DFT results

FeMnYSi₂ [I4̄m2], (100)-oriented surface, slab thickness = 5.8 Å by DFT-HSE06 -> net spin moment 1.15 Bohr magnetons per atom
Co₂La₂O₅ [C2/c] by DFT-r2SCAN -> net spin moment 0.44 Bohr magnetons per atom